Computed values

Within PBEsol on HSE06 geometries, substitutional Co on the Ti site (Co(Ti)) in anatase (titanium dioxide) (charge +1, spin 1, about Cs symmetry, nucleus: Ti with 6 O at 1.94 to 2.00 Å, 3.01 Å from the atom with the most spin) (remark: not checked against measurements; a lower, rearranged state exists; another electronic state than HSE06's) is found to have a CQ(⁴⁷Ti) of 8.52 MHz.